Simulation summary

compound	system	theory	remark	result
atomic O adlayer on the Si-terminated ZrSi2(021) surface (c < a < b)	0.92 nm² of surface per periodic cell	harmonic free energies on optB88-vdW//rev-vdW-DF2	not checked against measurements; rough, and ignores reactions; a lower bound, as no denser layer was counted	equilibrium coverage (200 °C, under 10 Pa of O2) 17.5 per nm²; equilibrium coverage (300 °C, under 10 Pa of O2) 17.5 per nm²; equilibrium coverage (400 °C, under 10 Pa of O2) 17.5 per nm²
a shorted capacitor of tetragonal (P4mm) PbTiO3 (001) between Rh-ended RhAl(001) electrodes	16 cation planes thick, ending in TiO2 below and PbO above, CsCl-type RhAl strained to fit the film, abrupt single-domain model, at the bottom electrode	TASK on r²SCAN+rVV10 geometries	the same calculation in r2SCAN+rVV10 missed its lab check; the electrode is strained by up to 7.8%; carriers spilled into the film in r2SCAN+rVV10, so barriers and fields reflect a pinned band edge, not the interface; includes any change in the interface's bonding	change in the electron barrier on polarization switching (pointing away from the electrode minus toward it) 1.58 eV
polar orthorhombic (Pca21) Hf0.5Zr0.5O2 with Ti on 9.38% of the cation sites	stress-free, one quasi-random Zr15Hf14Ti3O64 cell, lowest unconstrained path found for polarization reversal in 32 formula units	LDA	not checked against measurements; may be too low; the saddle is unconfirmed	switching barrier 35.0 meV per formula unit
Ti(N(CH3)2) bound to the mixed Si–Ti termination of Ti5Si3(0001)	-	RPBE//rev-vdW-DF2	the same calculation in rev-vdW-DF2 missed its lab check; the program warned about an electronic state	formation energy (against Ti(s), CH4(g), NH3(g) and H2(g)) 1.48 eV
stack of bottom (110) BCC Mo, 4 monolayers of (0001) HCP Ru and top (110) BCC Mo	bottom/middle/top, surface cell ratio 14:15:14, ε_max = 1.8%, in-plane rotation of close-packed rows between adjacent crystals 11° (lower interface), 11° (upper interface)	PBEsol	the same calculation in r2SCAN missed its lab check; an idealized interface	work of adhesion (between the Ru and the upper Mo) 5.24 J/m²
single Ni atom on freestanding monolayer h-BN with one B vacancy	-	r²SCAN+rVV10	this method missed its lab check	binding energy (at its deepest site, against the free atom, positive if bound) 8.03 eV; energy relative to the free atom (at the transition state for passing through) -7.20 eV; energy relative to bulk Ni (at its deepest site) -3.18 eV; energy relative to bulk Ni (at the transition state for passing through) -2.35 eV; energy relative to an adatom on the pristine sheet (at its deepest site) -7.37 eV; energy relative to an adatom on the pristine sheet (at the transition state for passing through) -6.54 eV
atomic F adlayer on Si-terminated Mo5Si3(110)	1.01 nm² of surface per periodic cell	rev-vdW-DF2	the surface itself rearranges; may be far too high, as forms that rebuild the surface were set aside	work function (16.9 per nm²) 6.76 eV; mean Bader charge per adsorbate (16.9 per nm²) -0.80 e
InGaZnO4 (R3m) with Sb on 25% of the Zn sites (3.1×10²¹ cm⁻³)	crystal with Ga and Zn in separate layers, periodic array of neutral dopants, at the undoped r2SCAN lattice, site symmetry m, no spin-orbit coupling	TASK on r²SCAN geometries	not checked against measurements; its carriers are neither clearly free nor bound; the conduction band edge is ill-defined	shift on doping of the lowest level into which the conduction band edge splits -2.049 eV; spectral weight of the lowest level into which the conduction band edge splits 39 %; shift on doping of the second-lowest level into which the conduction band edge splits 0.654 eV; spectral weight of the second-lowest level into which the conduction band edge splits 57 %
gaseous Hf(NMe2)2(NEtMe)	name: bis(dimethylamido)(ethylmethylamido)hafnium	PBE0-D3(BJ)//ωB97X-D3(BJ)	not checked against measurements; more diffuse functions might bind the anion more	adiabatic electron affinity 0.08 eV; anion vertical detachment energy 0.15 eV
gas-phase reaction AsBr3 + H2O → AsBr2(OH) + HBr	-	ωB97M(2)//PBE0-D3(BJ)	not checked against measurements; the barrier from the reactants' complex may be much higher	activation enthalpy at 298 K (one step, from separated reactants) 62.9 kJ/mol
HfO2 on InGaZnO4 (both amorphous)	model's 2 O atoms bonded to two Ga and one Zn in the amorphous InGaZnO4 in a stack	PBEsol on HSE06 geometries	atoms' shifts narrowly missed their lab check; one small model of the interface	mean initial-state O 1s binding-energy shift (relative to the mean line inside the amorphous InGaZnO4) 0.33 eV; lowest initial-state O 1s binding-energy shift (relative to the mean line inside the amorphous InGaZnO4) 0.21 eV; highest initial-state O 1s binding-energy shift (relative to the mean line inside the amorphous InGaZnO4) 0.45 eV
InGaZnO4 quenched into the amorphous state at 270 K ps⁻¹	Ga atom (bonded to 5 O; 4.00 Å from the defect) at interstitial H (charge +1; as a hydroxyl; nearest metals Zn at 2.5 Å, Ga at 2.6 Å, In at 2.6 Å, Zn at 2.9 Å and In at 3.1 Å)	r²SCAN	not checked against measurements; a learned potential made the glass; without the cell's charged background, about 0.2 eV higher per unit of positive charge; with the core hole its sign may differ	initial-state Ga 1s binding-energy shift (relative to its element's mean in the defect-free film) -0.19 eV; initial-state Ga 1s binding-energy shift (relative to the same atom without the defect) 0.12 eV
oxidative addition reaction Ir(acac)(CO)2 + CH3OH → IrH(CH3O)(acac)(CO)2 in the gas phase	acac: acetylacetonate	ωB97M-V//ωB97X-D3(BJ)	this method missed its lab check on activation energies	activation enthalpy at 298 K (from separated reactants, singlet path) 170.0 kJ/mol
amorphous In-Ga-Zn oxide (In:Ga:Zn = 1:1:4)	In atom (bonded to 5 O; 3.24 Å from the defect) at an O vacancy holding two H (charge +2; as one H on metal and a hydroxyl; the missing O was bonded to 2 Ga and 1 Zn; nearest metals Ga at 1.8 Å, Zn at 1.9 Å, Ga at 2.0 Å, Ga at 3.2 Å and Ga at 3.4 Å)	LAK on r²SCAN geometries	such values missed their lab check, which had only other elements; a learned potential made the glass	quadrupole coupling C_Q of ¹¹⁵In -104 MHz
gaseous MgCl(NHtBu)	name: (tert-butylamido)chloromagnesium	ωB97M-V//ωB97X-D3(BJ)	not checked against measurements	vertical ionization energy 8.11 eV; adiabatic ionization energy 7.85 eV; adiabatic electron affinity 0.54 eV; anion vertical detachment energy 1.22 eV
β-Si3N4(0001) with 6.0 Si-H and 6.0 NH per nm²	recoil ejection of H from the surface, outermost H coordinated to 1 Si of the surface, one run after a 4.375 eV kick straight out along the normal, lateral cell area 1.50 nm², 0 K	r²SCAN molecular dynamics	-	kinetic energy of the H along the normal (at 1.94 fs) 3.37 eV; kinetic energy of the H along the normal (at 4.3 fs) 1.90 eV; kinetic energy of the H along the normal (at 7.55 fs) 0.89 eV; kinetic energy of the H along the normal (at 11.97 fs) 0.48 eV; kinetic energy of the H along the normal (at 17.65 fs) 0.28 eV
stack of SiO2 on the polar faces of Al0.25Ga0.75N	interface 1, the metal face, (0001), of Al0.25Ga0.75N against SiO2	HISS	one small model of the interface; the same calculation in HSE06 missed its lab check	valence band offset (VBM of Al0.25Ga0.75N less that of amorphous SiO2) 1.26 eV; conduction band offset (CBM of amorphous SiO2 less that of Al0.25Ga0.75N) 2.68 eV
O interstitial in 5:1:6 (In:Ga:Zn) amorphous In-Ga-Zn oxide	at a site where it rests at charge 0 as a peroxide ion, with O bonded to Zn at 2.00 Å, In at 2.18 Å, and O bonded to Zn at 2.05 Å, In at 2.20 Å, In at 2.34 Å	HSE06 (relaxed in HSE06)	a learned potential made the glass; not checked against measurements, and a related check on crystals missed; one site in one model; includes a lasting rearrangement of the glass	transition level below conduction band (0/-1) 0.62 eV; transition level below conduction band (-1/-2) 1.28 eV; transition level above valence band (0/-2) 1.33 eV; transition level above valence band (0/-1) 1.66 eV; transition level above valence band (-1/-2) 1.00 eV
free-standing (01-11) film of 6 cation layers cut from hexagonal (P-3m1) La2O3	clean surfaces, biaxial strain ε = -2%, indices of the 3.9 × 3.9 × 6.1 Å bulk cell	r²SCAN on r²SCAN+rVV10 geometries	not checked against measurements	surface energy (mean of both faces, relative to the equally strained crystal) 0.72 J/m2; energy relative to the bulk hexagonal (P-3m1) phase without strain 214.1 meV per cation; energy of the equally strained crystal that it was cut from relative to the bulk hexagonal (P-3m1) phase without strain 17.4 meV per cation; magnitude of the difference between its faces' vacuum levels 0.00 eV
Cu(100) with a 0.25 ML carbon adlayer	-	RPBE	the added element's arrangement is assumed	work function 4.74 eV
Si0.5Ge0.5(100)-(2×1):Cl surface with one Cl bonded to each dimer atom	recoil ejection of Cl from the surface, kick 50° from the outward normal at a random open azimuth to the Cl atom, which has 1 Cl-Ge bond to the surface and is outermost, 1.22 nm² cell at 0 K	r²SCAN	not checked against measurements	frozen-atom removal energy (to take neutral Cl far away with every atom frozen) 3.55 eV
the gas-phase dissociation Si(vinyl)Cl⁺ → SiCl⁺ + C2H3	-	ωB97M-V//ωB97X-D3(BJ)	not checked against measurements	dissociation energy at 0 K 2.23 eV
single Kr atom on free-standing nanoporous graphene (one hexagon of six C atoms removed, 6 pore-edge atoms substituted by N)	translocation transition state	r²SCAN+rVV10	-	harmonic wavenumber of the guest with the sheet held still (highest mode) 161 cm-1; harmonic wavenumber of the guest with the sheet held still (2nd highest mode) 154 cm-1; imaginary wavenumber along the path with the sheet held still 111 cm-1
loss of one H atom from adsorbed CH3N to the Ni/Si-terminated NiSi(111) surface, leaving CH2N* and H*	-	rev-vdW-DF2	-	C-H distance in the transition state (breaking bond) 1.65 Å; magnitude of the transition state's imaginary frequency (rigid slab) 634 cm-1; net Bader charge on the adsorbate in the transition state -1.53 e; zero-point correction to the forward barrier -0.15 eV